DFT results

compound, symmetry, system, method, remark, ΔE_sub [eV]
InGa3P2As2, Amm2, "Sn substituting for As, 1 in 8", r²SCAN+D3(BJ), doubtful, 1.93
MnP-type palladium monosilicide, No. 62, "Cu-on-Pd substitution, substituted fraction x = 1/16", MACE-MPA-0 (machine-learned potential), -, 1.40
monoclinic Y4SiGeTe2, No. 10, "As-on-Te substitution (site 1 of 2), substituted fraction x = 1/8", r²SCAN, -, 0.72
pyrite-type palladium pernitride, No. 205, "Sc-on-Pd substitution, substituted fraction x = 1/8", r²SCAN, doubtful, -3.58
cubic Nb3Au, No. 223, "Lu-on-Nb substitution, substituted fraction x = 1/24", r²SCAN+SOC, doubtful: it includes the strain energy of another functional's geometry, -0.10
Y2PdCuAl4, Amm2, "Ga substituting for Al (12-fold site), 1 in 16", MACE-MPA-0 (machine-learned potential), -, -0.09
Sr2CoTaO6, Fm-3m, "Ir substituting for Co, 1 in 4", PBEsol, doubtful, 3.19
monoclinic Sn6S2SeTe3, No. 12, "Po-on-Te substitution (site 2 of 2), substituted fraction x = 1/9", HSE06, doubtful: it includes the strain energy of another functional's geometry, 0.32
Cd3SeTe2, P-4m2, "Sb substituting for Te (site 2 of 3), 1 in 8", PBEsol, -, 1.50
monoclinic InGa4P2Sb3, No. 8, "Sn-on-Sb substitution (next to 2 Ga and 2 In), substituted fraction x = 1/9", PBEsol, -, 0.36
cubic LiLuPdGe, No. 216, "Ca-on-Lu substitution, substituted fraction x = 1/8", PBEsol, -, 0.60
rhombohedral PtPd3Al3Ge, No. 146, "In-on-Pd substitution, substituted fraction x = 1/12", mBEEF, doubtful: it includes the strain energy of another functional's geometry, 3.53